Computed values

With PBEsol, we obtain for the (11-20) surface of VC in P-6m2 (7.0 Å film) a magnetic moment of 0.00 Bohr magnetons per atom.